Calculated properties

## O2 adsorbed on Rh(211) precovered with 1.7 hfac per nm², 1.78 nm² cell, hfac: hexafluoroacetylacetonate
optB88-vdW//rev-vdW-DF2 results
remark: the same calculation in rev-vdW-DF2 missed its lab check on clean surfaces; an adsorbed state may be short-lived; it may split as it lands; the layer has a lower arrangement that the search missed; the search may have missed a lower arrangement of the layer; the clean surface's cell may differ in width
change in adsorption energy from the clean surface (positive if weaker): 0.18 eV